Calculations on RaSn(BO3)2 (R-3) with r2SCAN shifted to the HSE06 gap yield a refractive index at 589 nm (E ⊥ c) of 1.75 and a refractive index along the c axis at 589 nm of 1.69.
Calculations on TlIrIO$_6$ (P312) with r2SCAN shifted to the HSE06 gap yield a refractive index at 589 nm (E ⊥ c) of 2.25 and a refractive index along the c axis at 589 nm of 2.15.